Crystal	System	Method	Mean length of the bonds involved in the stretch [Å]
H-terminated Si(110) (apart from the reaction site)	band of the Si-H stretch of SiH bonded to three Si (2 modes per cell) at the reacting site before the step Cl* + H* → HCl(g) (at two bonded surface atoms (Si-Cl and Ge-H)), simulation cell of 1.3 nm²	PBEsol	1.505